Calculated properties

| Crystal | System | Method | Remark | Result |
|---|---|---|---|---|
| perovskite-phase GdScO3 | (001) epilayer, biaxial strain +2%, SG P21/m, pseudocubic a ≤ b, single domain, T = 0 K, const. strain | r2SCAN+rVV10 with PBEsol's Born charges and ε∞ | not checked against measurements | permittivity between fields of ±1 MV/cm (normal to the film) 21.8; polarization induced by 1 MV/cm (normal to the film) 1.85 μC/cm²; energy density stored at 1 MV/cm (normal to the film) 0.93 J/cm³ |
| rutile cell of 8 TiO2 formula units with 2 Ti replaced with Ga and 1 O atom removed | +2% biaxially strained (110) film, most favorable arrangement found, P1 structure, a ≤ b in the ideal rutile setting, single-domain fixed-strain response at 0 K | r2SCAN+rVV10 with PBEsol's Born charges and ε∞ | this method missed its lab check; for one orientation of the dopants; the cell is polar, so this may be a frozen ferroelectric's response; undoped rutile TiO2 comes out much too soft | permittivity between fields of ±1 MV/cm (normal to the film) 52.3; polarization induced by 1 MV/cm (normal to the film, in the stiffer sense) 4.40 μC/cm²; energy density stored at 1 MV/cm (normal to the film, in the stiffer sense) 2.16 J/cm³ |
| defective CaTiO3 (perovskite, 8 f.u. cell, 1 Ti vacancy + 2 O vacancies) | most favorable arrangement found, cell and ions relaxed, space group P1, pseudo-cubic axes with a ≤ b ≤ c, monodomain fixed-strain response at 0 K | LDA | the same calculation in r2SCAN+rVV10 missed its lab check; the cell is polar, so this may be a frozen ferroelectric's response; r2SCAN+rVV10 overestimates undoped CaTiO3's permittivity | permittivity between fields of ±1 MV/cm (along c) 56.7; polarization induced by 1 MV/cm (along c, in the stiffer sense) 4.80 μC/cm²; energy density stored at 1 MV/cm (along c, in the stiffer sense) 2.34 J/cm³; polarization induced by 1 MV/cm (along c, in the softer sense) 5.06 μC/cm²; energy density stored at 1 MV/cm (along c, in the softer sense) 2.49 J/cm³ |
| TiO2/HfO2 superlattice (rutile phase, (001) stacking) | 1 and 1 cation planes in turn, stress-free, space group Cmm2, the ideal rutile cell's axes a ≤ b, single domain at 0 K and fixed strain | GGA-PBEsol | the same calculation in r2SCAN+rVV10 missed its lab check; the cell is polar, so this may be a frozen ferroelectric's response; its symmetry isn't settled; undoped rutile TiO2 comes out much too soft | permittivity between fields of ±1 MV/cm (normal to the layers) 28.7; polarization induced by 1 MV/cm (normal to the layers, in the stiffer sense) 2.42 μC/cm²; energy density stored at 1 MV/cm (normal to the layers, in the stiffer sense) 1.21 J/cm³; polarization induced by 1 MV/cm (normal to the layers, in the softer sense) 2.49 μC/cm²; energy density stored at 1 MV/cm (normal to the layers, in the softer sense) 1.24 J/cm³ |
| rutile TiO2 with 2 Zr for Ti in 8 formula units | one quasi-random cell, stress-free, space group P1, the ideal rutile cell's axes a ≤ b, single domain at 0 K and fixed strain | r2SCAN+rVV10 with PBEsol's Born charges and ε∞ | this method missed its lab check; seems to include a switch that may be irreversible; the cell is polar, so this may be a frozen ferroelectric's response; undoped rutile TiO2 comes out much too soft | permittivity between fields of ±1 MV/cm (along b) 269; polarization induced by 1 MV/cm (along b, in the stiffer sense) 10.15 μC/cm²; energy density stored at 1 MV/cm (along b, in the stiffer sense) 4.72 J/cm³; polarization induced by 1 MV/cm (along b, in the softer sense) 37.33 μC/cm²; energy density stored at 1 MV/cm (along b, in the softer sense) 4.86 J/cm³ |
| anatase-phase TiO2 | (112) epilayer, biaxial strain -3%, SG C2/c, parent anatase axes, a ≤ b, single domain, T = 0 K, const. strain | GGA-PBEsol | the same calculation in r2SCAN+rVV10 missed its lab check | permittivity between fields of ±1 MV/cm (normal to the film) 62.0; polarization induced by 1 MV/cm (normal to the film) 5.40 μC/cm²; energy density stored at 1 MV/cm (normal to the film) 2.69 J/cm³ |
| a (100) superlattice of rutile TiO2 and SnO2 | 3 and 1 cation planes in turn, stress-free, space group P2/m, the ideal rutile cell's axes, single domain at 0 K and fixed strain | LDA | the same calculation in r2SCAN+rVV10 missed its lab check; functionals disagree on whether it's polar; undoped rutile TiO2 comes out much too soft | permittivity between fields of ±1 MV/cm (normal to the layers) 40.7; polarization induced by 1 MV/cm (normal to the layers) 3.52 μC/cm²; energy density stored at 1 MV/cm (normal to the layers) 1.76 J/cm³ |
| TiO2/ZrO2 superlattice (rutile phase, (110) stacking) | 1 and 3 cation planes in turn, stress-free, space group Pm, the ideal rutile cell's axes a ≤ b, single domain at 0 K and fixed strain | r2SCAN+rVV10 with PBEsol's Born charges and ε∞ | this method missed its lab check; the cell is polar, so this may be a frozen ferroelectric's response; undoped rutile TiO2 comes out much too soft | permittivity between fields of ±1 MV/cm (normal to the layers) 39.0; polarization induced by 1 MV/cm (normal to the layers) 3.37 μC/cm²; energy density stored at 1 MV/cm (normal to the layers) 1.67 J/cm³ |